Calculated properties

LAK ΔSCF on r2SCAN geometries run on amorphous InGaZnO4 of low density (5.53 g/cm³), O atom (neighbours Ga at 1.85 Å (which has 4 O), Zn at 1.93 Å (4 O), In at 2.11 Å (5 O), Zn at 2.41 Å (5 O)), defect-free, quenched sample 2 (remark: not checked against measurements; a learned potential made the glass) finished: O 1s chemical shift in binding energy, referenced to the average of all O sites in the defect-free film = -0.11 eV